CoIn2TiO6 [R3]
functional: HSE12s
maximum spin magnetic moment on a single atom: 2.756 μB

Sr4Mg4SnPb3 [Pm]
functional: DFT (r2SCAN)
computed electronic band gap: 0.00 eV

Ga4AlBAs6 [P3m1], +1% biaxial strain in the (11-20) plane
functional: SevenNet-0 (machine-learned potential)
cell volume per atom: 22.1 Å³ per atom

lanthanum gold oxide (LaAu3O4) [Pm-3n]
functional: TM
cell volume per atom: 14.7 Å³ per atom

TiMoSi6C8 [R3m], at 10 GPa
functional: DFT (PBEsol)
density of states within about 0.4 eV of the Fermi energy: 0.144 states/eV per atom

Ga5Al3Te3Se5 [P3m1], +3.6% shear strain between [11-20] and [1-100]
functional: Hartree-Fock
computed min. direct gap: 7.015 eV

CdHg2Zn2S5 [C2221]
functional: PET-OMAD-S (machine-learned potential)
ΔEf: -0.52 eV atom⁻¹

CaSn2Te3 [P-3m1]
functional: hybrid DFT (HSE06)
ΔEf: -0.76 eV atom⁻¹

Ti4S2Se5Te [P3m1]
functional: MS1
remark: doubtful: it includes the strain energy of another functional's geometry
ΔEf: -1.17 eV atom⁻¹

Zr-Fe-Zn compound Zr5FeZn4 [P4/mmm]
functional: DFT (LDA)
cell volume per atom: 16.8 Å³ per atom

C3H12GaN [R3m], at 8 GPa
functional: DD-r2SCANH
computed min. direct gap: 8.472 eV

Pd-Ni compound Pd5Ni [P-62m]
functional: DFT (r2SCAN)
net spin moment: 0.46 μB/atom

InB2Sb3 [Imm2]
functional: PET-OMat-S (machine-learned potential)
K0: 66 GPa

β-AgBiSe2, at 3 GPa
functional: hybrid DFT (HSE06)
strong-absorption onset (α = 10 μm⁻¹): 1.921 eV
optical reflectance for 589 nm light: 48.27 %
optical constant n at 589 nm: 5.388
extinction coefficient k at 589 nm: 0.926
optical constant n at 193 nm: 0.994
extinction coefficient k at 193 nm: 1.617

RbNa2Bi [Cmcm]
functional: DFT (PBEsol)
K0: 9 GPa

CTe2 [P42/mnm]
functional: rVV10
directional harmonic mean hole mass ⟨1/mh*⟩⁻¹: 0.439 m0